5-layer stack of BN in Ab Ba Cb Bc Cb stacking, stacking order: bottom → top, anions: uppercase
functional: DFT-LDA
remark: not checked against measurements; the LDA lacks long-range dispersion
interlayer adhesion energy per interface: 10.09 meV Å⁻²